Computed values

Q: What does DD-r2SCAN give for niobium incorporated on the hafnium sublattice complexed with hydrogen at an interstitial site in baddeleyite-type hafnium(IV) oxide (net spin 0 μB at charge +2 and 1 μB at charge +1, in a metastable form at charge +1) (remark: the pair isn't bound at some charges; such values missed their lab check)?
A: The emission width at 0 K (electron capture at charge +2) is 0.59 eV.